Calculations on the reaction COOH* → CO2* + H* on Ru(10-15) with optB88-vdW//rev-vdW-DF2 (remark: not checked against measurements) yield a reaction energy (each species adsorbed separately) of -0.56 eV.
Calculations on the reaction SiClN(C(CH3)(NCH(CH3)2))(CH(CH3)2)* → SiN(C(CH3)(NCH(CH3)2))(CH(CH3)2)* + Cl* on Si-terminated CoSi2(111) with r2SCAN+rVV10//rev-vdW-DF2 (remark: not checked against measurements) yield a reaction energy (each species adsorbed separately) of -0.44 eV.
With RPBE//r2SCAN+rVV10, we obtain for the reaction AlHMe2 → C2H6Al* + H* (by C-H scission, with the H going to the surface's N; AlHMe2 = hydridodimethylaluminium) on clean TiN(100) (simulation cell cross-section 1.16 nm²) (remark: not checked against measurements) a reaction energy (from the separated reactants to the adsorbed products) of 0.40 eV.
Calculations on the loss of one Cl atom from adsorbed SiClCH3 to the Ir(111) surface, leaving SiCH3* and Cl* with RPBE//rev-vdW-DF2 (remark: not checked against measurements) yield a reaction energy (each species adsorbed separately) of -0.12 eV.
With rev-vdW-DF2, we obtain for the reaction Ti(CH3)CpCl2* → TiCpCl2* + CH3* on Al-terminated γ-TiAl(110) (remark: this method puts whole depositions too far uphill) a reaction energy (each species adsorbed separately) of -0.56 eV.
Calculations on the reaction O-H* + Hf(NMe2)4 → O-Hf(NMe2)3* + HNMe2 (Hf(NMe2)4 = tetrakis(dimethylamido)hafnium) at a full inhibitor layer of CF3COOH (bound by CF3COOH + OH* → C2O2F3* + H2O; 4.2 per nm²), less one molecule per cell, on amorphous HfO$_{2}$ with 6.7×10¹⁴ OH/cm² (simulation cell cross-section 1.19 nm²) with ωB97M-V//r2SCAN+rVV10 (remark: not checked against measurements; one patch of a glass that a learned potential made) yield a reaction energy (from the separated reactants to the adsorbed products) of -1.30 eV and a reaction energy (from the separated reactants to the separated products) of -0.98 eV.
With rev-vdW-DF2, we obtain for the reaction Rh(EtCp)(cod)* → Rh(cyclo[CH2CH2CHCHCH2CHCHCH])(EtCp)* + H* on Rh(211) (cod: 1,5-cyclooctadiene) (remark: this method puts whole depositions too far uphill) a reaction energy (each species adsorbed separately) of -1.03 eV.
With optB88-vdW//rev-vdW-DF2, we obtain for CH$_{2}$* → CH* + H* on W(110) (remark: not checked against measurements) a reaction energy (each species adsorbed separately) of -0.86 eV.
Calculations on the reaction SiMe(NMe2)3 → C7H20N3Si* + H* (by C-H scission; SiMe(NMe2)3 = tris(dimethylamino)(methyl)silane) on bare (110) face of molybdenum (simulation cell cross-section 1.12 nm²) with optB88-vdW//r2SCAN+rVV10 (remark: not checked against measurements) yield a reaction energy (from the separated reactants to the adsorbed products, with the surface annealed) of -2.30 eV.
Calculations on the dissociation of Ta(NH$_{2}$)Br* into Ta(NH)Br* and H* on N-terminated ε-TaN(10$\bar{1}$1) with optB88-vdW//rev-vdW-DF2 (remark: this method puts whole depositions too far uphill) yield a reaction energy (each species adsorbed separately) of -1.06 eV.
Calculations on the reaction Ru(tmm)(CO)3 → Ru(tmm)(CO)2* + CO (Ru(tmm)(CO)3 = tricarbonyl(trimethylenemethane)ruthenium) at a full inhibitor layer of aniline (bound by aniline → C6H6N* + H*; 1.4 per nm²) on dried a-SiO$_{2}$ with strained, exposed Si sites and 1.4 free OH/nm² (simulation cell cross-section 1.45 nm²) with HSE06-D3(BJ)//r2SCAN+rVV10 (remark: not checked against measurements; one patch of a glass that a learned potential made; the slab has a lower form) yield a reaction energy (from the separated reactants to the adsorbed products) of 0.60 eV and a reaction energy (from the separated reactants to the separated products) of 0.74 eV.
With RPBE//r2SCAN+rVV10, we obtain for the reaction SiH3* + H* → SiH2* + H2(g) (elimination from an adsorbed fragment; the group's H leaves with the other site's H) at two bonded surface atoms (Ge-SiH3 and Ge-H) on otherwise H-terminated Ge(110) (periodic surface cell, 1.36 nm²) (remark: not checked against measurements; other bonds change too) a reaction energy (to the separated products) of 1.10 eV, a reaction energy (to the adsorbed products, before desorption) of 1.12 eV and a desorption energy of the gaseous product of -0.02 eV.
With optB88-vdW//rev-vdW-DF2, we obtain for the conversion of adsorbed Al(C$_{2}$H$_{5}$)$_{3}$Cl and adsorbed Ta(CH$_{3}$)$_{3}$Cl into adsorbed Ta(C$_{2}$H$_{5}$)(CH$_{3}$)$_{3}$Cl and adsorbed Al(C$_{2}$H$_{5}$)$_{2}$Cl on Al-terminated Al$_{3}$Ta(110) (remark: this method puts whole depositions too far uphill) a reaction energy (each species adsorbed separately) of 0.41 eV.
With RPBE//r2SCAN+rVV10, we obtain for the etch step CCl4(g) → CCl3 (near the surface, with no covalent bond to it) + Cl (on 3 Mo) (CCl4 breaking its C-Cl bond) on monolayer MoS2, with one top S in 16 missing (1.40 nm^2 surface supercell) (remark: not checked against measurements; the path was followed in a higher electronic state) a reaction energy (from the separated reactants to the product) of 0.59 eV.
With HSE06-D3(BJ)//r2SCAN+rVV10, we obtain for the reaction N-H* + MoCl5 → N-MoCl4* + HCl at a full inhibitor layer of 2,2,6,6-tetramethyl-3,5-heptanedione (enol) (bound by Hthd + NH2* → C11H19O2* + NH3; 1.7 per nm²) on amorphous Si3N4 with 4.3 NH2 and 4.3 NH per nm² (1.16 nm² cell) (remark: not checked against measurements; its edge-sharing tetrahedra may be unusually reactive; one patch of a glass that a learned potential made; the slab has a lower form) a reaction energy (from the separated reactants to the separated products) of 0.75 eV.
With rev-vdW-DF2, we obtain for the reaction Ni(tmeda)* + O* → Ni(CH3N(CH3)CH2CHN(CH3)CH3)* + OH* on Ni(111) (tmeda: tetramethylethylenediamine) (remark: this method puts whole depositions too far uphill) a reaction energy (each species adsorbed separately) of 0.67 eV.